First-principles data

At the DFT-HSE06 level, B on Ga's site next to a vacancy of Ga in wurtzite GaN [P63mc] (charge -2, spin 1/2, about C1 symmetry, nucleus: N with 1 B at 1.60 Å and 2 Ga at 1.99 to 2.00 Å, with the most spin) shows a principal component of A(¹⁴N) with the smallest absolute value of -1.60 MHz, an intermediate-magnitude principal value of the ¹⁴N hyperfine tensor of -2.65 MHz, a ¹⁴N hyperfine A-tensor eigenvalue with the largest absolute value of 117 MHz and a core spin-polarisation contribution to the ¹⁴N Fermi contact term of -40.7 MHz.
According to DFT-HSE06, the Sn_Si defect in beta-trisilicon tetranitride (charge -1, spin 1/2, about Cs symmetry, nucleus: N with 3 Si at 1.74 to 1.77 Å, 3.03 Å from the atom with the most spin) (remark: this charge is never the stable one) has a principal component of A(¹⁴N) with the smallest absolute value of 2.48 MHz, an intermediate-magnitude principal value of the ¹⁴N hyperfine tensor of 2.50 MHz, a ¹⁴N hyperfine A-tensor eigenvalue with the largest absolute value of 5.97 MHz and a core spin-polarisation contribution to the ¹⁴N Fermi contact term of -0.93 MHz.